Simulation summary

Mg₃Cl₅F (P31m) was studied in PET-MAD corrected by r²SCAN+rVV10, where its heat of fusion per mass equals 285 kJ/kg.